| Formula | Symmetry | Case | Theory | Result |
|---|---|---|---|---|
| CaZrRh2In10 | Pmmm | -3.6% uniaxial strain along [001], other dimensions held | DFT-PBE | average distance from each atom to its closest neighbor 2.847 Å; minimum distance from Rh to its nearest neighbors 2.703 Å; d$_{max}$ from Rh to its first coordination shell 2.774 Å |
| hexagonal EuCo$_2$Al$_9$ | P6/mmm | uniaxially strained by +4.5% along [1$\bar{1}$00], zero transverse strain | DFT-PBE | average distance from each atom to its closest neighbor 2.539 Å; minimum distance from Eu to its nearest neighbors 3.521 Å; d$_{max}$ from Eu to its first coordination shell 4.072 Å |
| CoPd2Si6 | Immm | on the lattice of CoNi2Si6 | DFT-PBEsol | average distance from each atom to its closest neighbor 2.243 Å; mean distance d$_{avg}$ of the 8 nearest atoms from the Pd site 2.361 Å |
| InBP2 | P3m1 | +3% uniaxial strain along [0001], other dimensions held | DFT-r2SCAN | average distance from each atom to its closest neighbor 2.159 Å; minimum distance from B to its nearest neighbors 1.988 Å; d$_{max}$ from B to its first coordination shell 2.202 Å |